First-principles data

Task: estimate the AM05 result for CsRbH4P2O8 [Pm, No. 6] (remark: doubtful: it includes the strain energy of another functional's geometry).
Answer: E_mix (ref. RbH2PO4 and CsH2PO4, both P21/m) 1.481 meV per atom